Relaxed structures from a DFT study of cleavage through a sheet of Pd on Rh sites in the (111) plane of Rh (Fm-3m); 4.0 Pd per nm² or 1 per 4 primitive cells of the plane, neutral cell, cut between atomic planes 2.19 Å apart

They can include metastable forms, forms that only their symmetry keeps from distorting, and reference structures, such as a clean host or a free molecule. Many lattices were held, and may come from another functional. Learned potentials proposed many of the starting structures, and made any amorphous part.

A slab (1 Pd and 27 Rh atoms), relaxed in r2SCAN with the first 4 atoms held:
28
Lattice="5.3743 0 0 2.6871 4.6543 0 0 0 25.7" pbc="T T F"
Rh 1.344 0.775 12.832
Rh 4.031 0.775 12.832
Rh 2.687 3.102 12.832
Rh 5.374 3.102 12.832
Rh 1.344 0.775 6.291
Rh 4.031 0.776 6.294
Rh 2.688 3.102 6.294
Rh 5.374 3.102 6.294
Rh 2.688 1.551 8.44
Rh 5.374 1.551 8.44
Rh 4.031 3.878 8.44
Rh 6.718 3.878 8.441
Rh 1.344 2.326 10.616
Rh 4.031 2.327 10.618
Rh 2.687 4.654 10.616
Rh 5.374 4.654 10.616
Rh 2.686 1.55 15.047
Rh 5.376 1.55 15.047
Rh 4.031 3.88 15.047
Rh 6.718 3.878 15.038
Rh 4.031 2.327 17.22
Rh 6.718 2.329 17.21
Rh 5.377 4.652 17.21
Rh 8.059 4.652 17.21
Rh 4.031 0.776 19.368
Rh 2.688 3.102 19.368
Rh 5.373 3.102 19.368
Pd 1.344 0.775 19.512

A periodic cell of the crystal with a sheet of the guest (PdRh27), relaxed in r2SCAN:
{"group": "R-3m", "cell": {"a": 5.374, "c": 46.228}, "sites": [["Pd", "3a", 0, 0, 0], ["Rh", "6c", 0, 0, 0.1429], ["Rh", "6c", 0, 0, 0.2858], ["Rh", "6c", 0, 0, 0.4286], ["Rh", "9e", 0, 0.5, 0], ["Rh", "18h", 0.0002, 0.5001, 0.1429], ["Rh", "18h", 0.0002, 0.5001, 0.4287], ["Rh", "18h", 0.0021, 0.5011, 0.2852]]}
